Computed values

Crystal	Space group	Theory	Bare Drude plasma energy [eV]	Minimum Drude plasma frequency over polarization directions [eV]	Lowest plasmon energy [eV]	Solar absorptivity of the opaque material [%]	T_vis of a 10 nm film [%]	Spectral width of the indefinite-permittivity range [eV]
CeNiSn	Pnma	DFT (r2SCAN)	1.81	1.53	13.82	49	28	0.00